Computed values

compound; case; functional; remark; thermochemical threshold at 0 K [eV]
electron-attachment-induced dissociation of gaseous AlH2(AsH3) into H and isomerized AlH(AsH3)⁻; -; r2SCAN-D4//ωB97X-D3(BJ); not checked against measurements; 0.11
Sc⁺ + H + 2e⁻ channel of gas-phase ScH electron ionization; -; CCSD(T)//ωB97X-D3(BJ); "not checked against measurements; a ground state's spin is unsure"; 8.82
gas-phase ion-pair formation e⁻ + ZnCl(StBu) → ZnCl⁻ + StBu⁺ (rearranged) + e⁻; -; r2SCAN-D4//ωB97X-D3(BJ); not checked against measurements; 7.53
the gas-phase ion-pair formation e⁻ + AlH2(NHMe) → AlH(NHMe)⁺ + H⁻ + e⁻; -; PBE0-D3(BJ)//ωB97X-D3(BJ); not checked against measurements; 9.70
the gas-phase dissociative electron attachment e⁻ + Bi(OH)2 → Bi(OH) + OH⁻; -; r2SCAN-D4//ωB97X-D3(BJ); not checked against measurements; 1.07
gas-phase dissociative electron attachment e⁻ + Ru(CNMe) → Ru⁻ + CNMe; CNMe: methyl isocyanide; CCSD(T)//ωB97X-D3(BJ); "not checked against measurements; some of this molecule's thresholds have a large triples correction; an atom's spin-orbit lowering may be too small"; 0.74
reaction RhF3(g) + e⁻ → RhF2(g) + F⁻(g); -; PBE0-D3(BJ)//ωB97X-D3(BJ); not checked against measurements; -0.70
the gas-phase dissociative ionization e⁻ + ScCl2Br → ScClBr + Cl⁺ + 2 e⁻; -; CCSD(T)//ωB97X-D3(BJ); not checked against measurements; 18.31
gas-phase ion-pair formation e⁻ + Ru(CO)3(NMe3) → Ru(CO)2(NMe3)⁻ + CO⁺ + e⁻; -; PBE0-D3(BJ)//ωB97X-D3(BJ); not checked against measurements; 15.20
dissociative ionization of gaseous NHCl2 into NCl2 + H⁺ + 2 e⁻ by electron impact; -; CCSD(T)//ωB97X-D3(BJ); not checked against measurements; 16.98
gas-phase ion-pair formation e⁻ + GaMe(OiPr) → GaMe⁺ + OiPr⁻ + e⁻; -; ωB97M-V//ωB97X-D3(BJ); not checked against measurements; 8.36
gas-phase dissociative electron attachment e⁻ + BCl2(Me-amd) → BCl(Me-amd)⁻ + Cl; Me-amd: N,N'-dimethylacetamidinato; r2SCAN-D4//ωB97X-D3(BJ); not checked against measurements; 3.98